Simulation summary

Within r²SCAN, TaFe2Ga in Fm-3m (remark: without LO-TO splitting) is found to have a highest-frequency Γ mode without LO–TO splitting of 303 1/cm. Within SOGGA, V5RhAl2 in P-4m2 (remark: doubtful: it includes the strain energy of another functional's geometry) is found to have an E_form of -0.34 eV atom⁻¹. Within PBEsol, SnCd4Se2Te3 in R3m is found to have a softest optical mode frequency at q = 0 (negative if unstable) of 35.44 1/cm. DyHBr2 in P63/mmc was studied in rVV10, where its magnetic moment equals 1.25 μ_B/atom. YZnNS in R-3m, no. 166 was studied in r²SCAN+D3(BJ), where its mean atomic volume equals 17.4 Å³/atom. Within PET-MAD-S 1.6 (machine-learned potential), SrLaIr2P2 in P-3m1, no. 164 is found to have an arithmetic mean of the Voigt and Reuss shear moduli of 31.05 GPa, a Hill-averaged Young's modulus of 84.34 GPa, an elastic stiffness coefficient c11 of 167.5 GPa, an elastic stiffness coefficient c12 of 107.6 GPa, an elastic stiffness coefficient c13 of 60.74 GPa and an elastic stiffness coefficient c33 of 125.4 GPa. Within HSE12, GaAl2NAs2 in Cm, no. 8 is found to have a mean atomic volume of 18.6 Å³/atom. AgAl2O3Cl in Cm, no. 8 was studied in PBEsol (remark: doubtful), where its hole eff. mass (directional harmonic avg.) equals 1.555 m₀. Within r²SCAN, VPt3 in Pm-3m (+1% uniaxial strain along [111]) is found to have a density of states within about 0.2 eV of the Fermi energy of 0.934 states/eV per atom, a spin polarization near EF of 60.87 %, a maximum site-projected spin moment of 1.739 μ_B, an energy difference ΔE with respect to the unstrained lattice of 1.636 meV/atom and an axial stress under uniaxial loading (tensile positive) of 3.497 GPa. Experiment gives unstrained VPt3 (phase not stated) an ordered moment of 1 μB (for V, 1.7 K, atomically ordered). Within PET-OMAD-S (machine-learned potential), ordered Ba0.5Sr0.5CuP in P-3m1, no. 164 is found to have a bulk modulus of 64 GPa. Li2LaAlTe4 in P2/m, no. 10 was studied in r²SCAN+D3(BJ), where its hole eff. mass (directional harmonic avg.) equals 0.458 m₀. Within MACE-MPA-0+D3(BJ) (machine-learned potential), ZrSn2S2Se4 in P3m1, no. 156 is found to have an elastic stiffness coefficient c44 of 8.00 GPa and a ν (Hill average) of 0.238.